DFT results

## am-InGaZnO4, O atom (bonded to 1 Ga and 2 Zn; 3.19 Å from the defect) at interstitial H (charge +1; as a hydroxyl; nearest metals In at 2.6 Å, Ga at 2.7 Å, Zn at 2.7 Å, Zn at 2.8 Å and Ga at 3.0 Å)
LAK on r²SCAN geometries results
remark: such values missed their lab check; a learned potential made the glass
C_Q(¹⁷O): 3.81 MHz

## amorphous In-Ga oxide (In:Ga = 3:1), O atom (bonded to 2 In and 1 Ga at 1.81 to 2.19 Å), defect-free, quenched sample 2
DFT-r2SCAN results
remark: such values missed their lab check; a learned potential made the glass
C_Q(¹⁷O): 5.37 MHz
quadrupolar asymmetry: 0.58

## amorphous 1:1:4 indium-gallium-zinc oxide, O atom (bonded to 1 In and 3 Zn; 2.67 Å from the defect) (the lower in coupling of 2 such) at an O vacancy holding one H (charge -1; as H on metal; the missing O was bonded to 4 Zn; nearest metals Zn at 1.5 Å, Zn at 1.7 Å, In at 2.1 Å, Zn at 2.7 Å and Zn at 3.3 Å)
LAK on r²SCAN geometries results
remark: such values missed their lab check; a learned potential made the glass; it may ionize in a larger cell; metals trap two of the electrons, and in HSE06 such forms are almost never as stable as charge +1
C_Q(¹⁷O): 1.52 MHz

## amorphous 4:1:1 indium-gallium-zinc oxide, O atom (bonded to 3 In and 1 Zn at 2.00 to 2.32 Å), non-defective cell, melt-quench realization 4
DFT-r2SCAN results
remark: such values missed their lab check; a learned potential made the glass
C_Q(¹⁷O): -2.75 MHz
quadrupolar asymmetry: 0.47

## amorphous 2:1:3 indium-gallium-zinc oxide, O atom (bonded to 3 In; to 3 In and 1 Zn without the defect; 3.31 Å from the defect) at an O vacancy holding one H (charge -1; as H on metal; the missing O was bonded to 1 In and 2 Zn; nearest metals Zn at 1.9 Å, Zn at 2.2 Å, In at 2.4 Å, In at 2.8 Å and Zn at 3.1 Å)
HSE06 on r²SCAN geometries results
remark: such values missed their lab check; a learned potential made the glass; it may ionize in a larger cell; metals trap two of the electrons, and in HSE06 such forms are almost never as stable as charge +1
C_Q(¹⁷O): 4.78 MHz

## amorphous 2:1:1 indium-gallium-zinc oxide, O atom (bonded to 1 In and 2 Ga; 3.10 Å from the defect) at an O vacancy (charge 0; the missing O was bonded to 2 In and 2 Zn; nearest metals In at 1.3 Å, In at 1.8 Å, Zn at 2.3 Å, Zn at 2.7 Å and Ga at 3.5 Å)
DFT-r2SCAN results
remark: such values missed their lab check; a learned potential made the glass; includes a lasting rearrangement of the glass
C_Q(¹⁷O): 4.96 MHz
quadrupolar asymmetry: 0.72